Y2TiPt3Ga4 (P-4m2) by r²SCAN => interband contribution to ε_2 at 0.5 eV 54, interband contribution to ε_2 at 0.75 eV 37, interband contribution to ε_2 at 1 eV 36, interband contribution to ε_2 at 1.25 eV 37, interband contribution to ε_2 at 1.5 eV 22, interband contribution to ε_2 at 2 eV 17
Cs2Pt3O8 (C2/m) by r²SCAN => intraband plasma frequency 0.45 eV, v_F,rms 1.39 ×10⁵ m/s, resistivity–mean free path product (ρλ) 383 ×10⁻¹⁶ Ω m², smallest intraband plasma frequency 0.03 eV, highest plasma frequency ω_p in any direction 0.75 eV, ρλ product along the best axis 145 ×10⁻¹⁶ Ω m²